compound & symmetry & case & functional & modulus of elasticity in shear [GPa] & modulus of elasticity [GPa] \\
\hline
K2PdC4 & P-3m1 & - & r2SCAN & 15 & 40 \\
Cs2AuSbCl6 & Fm-3m & - & r2SCAN+rVV10 & 4.7 & 13.6 \\
lithium hexafluoroantimonate & R-3 & - & r2SCAN & 20 & 44 \\
ReCoSi & Ama2 & - & r2SCAN & 153 & 394 \\
BaIr2P2 & I4/mmm & - & PBE & 49.3 & 127 \\
SrPd & Cmcm & - & r2SCAN & 21 & 54 \\
Th2OsSi3 & Imm2 & - & r2SCAN & 58 & 152 \\
LiPd5Be3Ga & P4/mmm & - & r2SCAN & 67 & 177 \\
Sc2SnS & R-3m & - & PBE & 31 & 82 \\
RbPdSn3 & P6_3/mmc & - & r2SCAN+rVV10 & 26 & 67 \\
CoNiPd2Sn4 & P2/m & - & r2SCAN & 40 & 108 \\
Au2InBi2 & P6_3mc & NSP calculation & r2SCAN & 14 & 39 \\